Simulation summary

formula  space group  functional  result
Ru$_{2}$Sc$_{2}$Si$_{2}$C  C2/m  r²SCAN  L* 75; CIE 1976 a* coordinate 0.00; CIELAB b* 3; chroma in the CIE L*a*b* colour space 3
CaBaN  P3m1  r2SCAN+rVV10  L* 55; CIE 1976 a* coordinate 1; CIELAB b* -5; chroma in the CIE L*a*b* colour space 5
Pd$_{3}$RhCa$_{4}$  P4/mmm  r²SCAN  resistivity–mean free path product along the worst axis 19.0 ×10⁻¹⁶ Ω m²
SnNb$_{6}$Sb  Amm2  r²SCAN  resistivity–mean free path product along the worst axis 29.2 ×10⁻¹⁶ Ω m²
Fe$_{2}$Sr$_{3}$O$_{5}$Cl$_{2}$  I4/mmm  r2SCAN+U  pressure coefficient of the band gap dE_g/dP 2.3 meV/GPa; computed dE_g/d ln V -0.15 eV; computed volume deformation potential of the minimum direct band gap -0.24 eV; relative change in magnetic moment per unit volumetric strain, (dM/M)/(dV/V) 0.04; bulk modulus of elasticity 65.4 GPa
CuRh$_{2}$Ba  R-3m  r²SCAN  minimum rhodium–copper bond distance d$_{min}$ 2.54 Å; minimum barium–rhodium bond distance d$_{min}$ 2.94 Å
AlFeV$_{6}$  Pm-3  r²SCAN  3d orbital population per V atom (occupied states) 4.0; band center ε_3d − E$_{F}$ of occupied V states -1.64 eV; 3d orbital population per Fe atom (occupied states) 6.8; band center ε_3d − E$_{F}$ of occupied Fe states -2.40 eV; 3p orbital population per Al atom (occupied states) 2.6; band center ε_3p − E$_{F}$ of occupied Al states -2.90 eV
PbTl$_{2}$Rb$_{2}$Br$_{6}$  C2/m  r2SCAN+rVV10  DOS effective mass m$_{d}$* of the conduction band 0.62 m₀; N$_{c}$ at room temperature 1.2e+19 per cm³; energy of the next conduction band above the lowest one 0.45 eV; hole effective mass 1.4 m₀; DOS effective mass m*$_{DOS}$ (holes) 3.4 m₀; effective valence band density of states (300 K) 1.6e+20 per cm³
Y3Zn8  Immm  r²SCAN  PDOS(E$_{F}$) of yttrium 4d orbitals per eV per atom of Y 1.21; PDOS(E$_{F}$) of zinc 3d orbitals per eV per atom of Zn 0.011
CoNiMg$_{6}$O$_{8}$  P4/mmm  r2SCAN+U  main component V$_{zz}$ of the EFG tensor at Ni -1.15 ×10²¹ V/m²; EFG asymmetry (Ni) 0.27; Ni NQCC (absolute value) 4.52 MHz; highest Ni NQR frequency 2.29 MHz; main component V$_{zz}$ of the EFG tensor at Co 10.7 ×10²¹ V/m²; EFG asymmetry (Co) 0.40
Au$_{2}$Rh$_{2}$Ba$_{5}$  Cmce  r²SCAN  PDOS(E$_{F}$) of barium 5d orbitals per eV per atom of Ba 0.66; PDOS(E$_{F}$) of rhodium 4d orbitals per eV per atom of Rh 0.53; PDOS(E$_{F}$) of gold 5d orbitals per eV per atom of Au 0.027
AlLa$_{3}$C$_{3}$  Pmma  r2SCAN+rVV10  shear modulus 33.6 GPa; Young's modulus 86.2 GPa; Poisson ratio (ν) 0.28; crystallographic density D$_{x}$ 5.24 g/cc; bulk modulus of elasticity 65.2 GPa; universal anisotropy factor A$_{U}$ 0.23
AgPbAsO4  P-1  r2SCAN with spin–orbit coupling  VB spin splitting 0.00 meV; k-linear spin-splitting coefficient of the valence band 0.00 eV Å; spin splitting of the conduction band 0.00 meV; spin-splitting parameter α of the conduction band 0.00 eV Å
LiBiMgO4  Imma  r2SCAN shifted to the HSE06 gap  static refractive index n(0) 1.96; high-frequency dielectric constant ε$_{∞}$ 3.86; refractive index n (λ = 589 nm) 2.05; double refraction at long wavelengths 0.168; Δn(589 nm) 0.181; direct optical absorption onset E$_{onset}$ at 1 μm⁻¹ 2.76 eV
MgSb2  Immm  r2SCAN+rVV10  average Bader charge of Mg 1.53 e; average Bader charge of Sb -0.77 e
Fe$_{2}$AcTlO$_{6}$  Imm2  r2SCAN+U shifted to the HSE06 gap  static refractive index n(0) 2.42; high-frequency dielectric constant ε$_{∞}$ 5.85; refractive index n (λ = 589 nm) 2.63; double refraction at long wavelengths 0.090; Δn(589 nm) 0.089; direct optical absorption onset E$_{onset}$ at 1 μm⁻¹ 2.45 eV